compound, space group, system, theory, remark, result
tetragonal PbTiO₃, P4mm, Re on the Ti site (ReTi), HSE06, -, "maximum stable charge state, q_max 3 e; lowest stable net charge 0.00 e"
reaction ZrCpCl* → Zr(Cp)* + Cl* on Al-terminated D023-ZrAl3(110), -, -, optB88-vdW//rev-vdW-DF2, this method puts whole depositions too far uphill, reaction energy for separately adsorbed reactants and products -0.09 eV
reaction Ru(C2H5)Cp(CO)2* → Ru(CH3CH)Cp(CO)2* + H* on Ru(0001) precovered with 5.0 O per nm², -, 1.59 nm² surface supercell, optB88-vdW//rev-vdW-DF2, the same calculation in rev-vdW-DF2 missed its lab check on clean surfaces' barriers, activation barrier relative to the adsorbed reactant 0.64 eV
a single B adatom on monolayer h-BN, -, -, HSE06+D3(BJ)//r2SCAN+rVV10, not checked against measurements, energy of adsorption from the free atom (negative for stable adsorption) -0.616 eV
"amorphous multicomponent oxide with In, Ga and Zn cations in a mole ratio of 2:1:3", -, "O atom (bonded to 2 In and 1 Zn; 3.38 Å from the defect) at an O vacancy (charge 0; the missing O was bonded to 2 In and 1 Zn; nearest metals In at 1.7 Å, In at 2.2 Å, Zn at 2.4 Å, In at 3.0 Å and In at 3.1 Å)", r²SCAN, such values missed their lab check; a learned potential made the glass, ¹⁷O QCC (C_Q) 5.46 MHz; quadrupole asymmetry parameter η 0.68
"the aqueous conversion of [Bi(H2PO4)2(H2O)4]⁺ (distorted pentagonal pyramidal, singlet, ligand bound by 2 phosphoryl O, protonated at phosphoryl O ×4) to [Bi(H2PO4)2(H2O)3]⁺ (square pyramidal, singlet, ligand bound by 2 phosphoryl O, protonated at phosphoryl O ×4)", -, "balanced by liquid water; ligand, in any protonation state: phosphate", PBE0-D3(BJ)/SMD//B3LYP-D4 with no outer waters, not checked against measurements, change in standard Gibbs free energy at 25 °C 4.6 kJ/mol
wurtzite AlN, P6₃mc, "Ca on the Al site complexed with a N vacancy (CaAl–VN), net charge +1, electron spin 1/2, roughly Cs local symmetry", HSE06, -, total spin population on the Al atoms 0.58 electrons; total spin population on the Ca atoms 0.16 electrons; total spin population on the N atoms 0.25 electrons
shorted capacitor of tetragonal (P4mm) BaTiO3 (001) on SrO-ended SrRuO3(001) and under TiN(001), -, "17 cation planes thick, ending in TiO2, cubic perovskite SrRuO3 and rock-salt TiN strained to fit the film, abrupt single-domain model, polarized away from the top interface, reached by spontaneous reversal from the opposite polarity, at the interface that the polarization points away from", r2SCAN+rVV10, not checked against measurements; the top electrode is strained by up to 6.1%, d(outermost film cations–first electrode plane) 2.22 angstrom; first-layer buckling of the electrode 0.22 angstrom; σ_Bader (electrode half next to the interface) 2.46 e/nm²; mean QTAIM charge of the outermost O atoms in the film -1.28 e; maximum height of the film's O atoms above its outermost cation plane 0.18 angstrom